Within r2SCAN+rVV10, the MoSi₂(001)/Al₄SiC₄(101̄0) interface is found to have a shortest distance across of 1.92 Å and an interface dipole of 0.610 eV.
the ZrRu(110)/cubic ZnS(110) interface was studied in r2SCAN+rVV10, where its shortest distance across equals 2.43 Å and its interface dipole equals 0.326 eV.
the Pt(100)/Zn₂SnO₄(001) [spinel (100)] interface was studied in r2SCAN+rVV10, where its shortest distance across equals 2.12 Å.
Within r2SCAN+rVV10, the SrCaSi(001)/trigonal SiO₂(101̄0) interface is found to have a shortest distance across of 2.28 Å.
Within r2SCAN+rVV10, the Al(111)/ε-GaSe(0001) interface is found to have a shortest distance across of 3.25 Å and an interface dipole of -0.0218 eV.
Within r2SCAN+rVV10, the VN(100)/CaO(100) interface is found to have a shortest distance across of 2.31 Å and an interface dipole of 1.70 eV.
Within r2SCAN+rVV10, the PdCu₃(111)/B₆O(0001) interface, lattice match 3 is found to have a shortest distance across of 2.17 Å and an interface dipole of -0.338 eV.
Fm-3m LaN(100) on R-3c LaAlO3(01-12) was studied in r2SCAN+rVV10, where its shortest distance across equals 2.30 Å.
Within r2SCAN+rVV10, the Hf₅Ge₃(101̄0)/AlP(110) interface is found to have a shortest distance across of 2.58 Å and an interface dipole of -0.878 eV.
Fm-3m Pt(100) on P21/c HfO2(10-1) was studied in r2SCAN+rVV10, where its shortest distance across equals 1.97 Å and its interface dipole equals 0.860 eV.
Within r2SCAN+rVV10, the MoB₂(011̄2)/SnO₂(110) interface is found to have a shortest distance across of 1.46 Å and an interface dipole of -1.64 eV.
the ScSe(100)/Rb₂S(111) interface was studied in r2SCAN+rVV10, where its shortest distance across equals 3.48 Å and its interface dipole equals 0.725 eV.
the Cu₂GeTe₃(010)/AlSb(110) interface was studied in r2SCAN+rVV10, where its shortest distance across equals 2.54 Å and its interface dipole equals -0.249 eV.
Within r2SCAN+rVV10, the rhombohedral LaAlO₃(011̄2)/GaP(100) interface, lattice match 2 is found to have a shortest distance across of 1.84 Å.
the Pt(100)/TaON(111) interface was studied in r2SCAN+rVV10, where its shortest distance across equals 2.02 Å and its interface dipole equals 0.615 eV.
the TiO₂(112) (I4₁/amd)/GaP(100) interface was studied in r2SCAN+rVV10, where its shortest distance across equals 1.94 Å and its interface dipole equals -0.519 eV.
the Al(111)/Sc₂O₂S(0001) interface was studied in r2SCAN+rVV10, where its shortest distance across equals 1.90 Å and its interface dipole equals 0.924 eV.
Within r2SCAN+rVV10, the Al(110)/TlBr(110) interface, lattice match 3 is found to have a shortest distance across of 2.63 Å and an interface dipole of 0.173 eV.
Within r2SCAN+rVV10, the LaZn(110)/cubic C(110) interface is found to have a shortest distance across of 2.11 Å.
Within r2SCAN+rVV10, Fm-3m TbAs(100) on P21/c Pb2O3(10-1) is found to have a shortest distance across of 1.85 Å and an interface dipole of -1.37 eV.
Within r2SCAN+rVV10, the TiRu(110)/MgO(100) interface is found to have a shortest distance across of 2.09 Å and an interface dipole of 2.09 eV.
Fm-3m Al(111) on I41/a CaZnF4(112) was studied in r2SCAN+rVV10, where its shortest distance across equals 1.82 Å and its interface dipole equals 0.335 eV.
P4/mmm MnGa(001) on Fm-3m NaCl(100) was studied in r2SCAN+rVV10, where its shortest distance across equals 3.42 Å.
Within r2SCAN+rVV10, the bcc W(110)/YAlO₃(001) interface, lattice match 3 is found to have a shortest distance across of 2.00 Å and an interface dipole of 1.45 eV.
Within r2SCAN+rVV10, the CrO₂(110)/cubic CdSe(110) interface is found to have a shortest distance across of 2.21 Å and an interface dipole of 0.00232 eV.
Within r2SCAN+rVV10, the K(110)/Ca₂SnO₄(111) interface is found to have a shortest distance across of 2.57 Å and an interface dipole of -0.0310 eV.
P6/mmm LaCu2(10-11) on P63/mmc InGaO3(11-20) was studied in r2SCAN+rVV10, where its shortest distance across equals 1.97 Å and its interface dipole equals -0.897 eV.
Within r2SCAN+rVV10, the LaCuO₃(112̄0)/cubic ZnS(110) interface is found to have a shortest distance across of 1.94 Å and an interface dipole of -0.261 eV.
the Ti(0001)/InGaO₃(0001) interface was studied in r2SCAN+rVV10, where its shortest distance across equals 1.85 Å and its interface dipole equals 0.438 eV.
Within r2SCAN+rVV10, Aem2 Ta3S2(010) on Cmce BaSiN2(010) is found to have a shortest distance across of 3.38 Å and an interface dipole of 3.02 eV.
Within r2SCAN+rVV10, the In(001)/Sb₂S₃(100) interface is found to have a shortest distance across of 2.74 Å and an interface dipole of -0.0727 eV.
the Fe(111)/BeS(111)A interface, lattice match 3 was studied in r2SCAN+rVV10, where its shortest distance across equals 2.21 Å and its interface dipole equals 0.197 eV.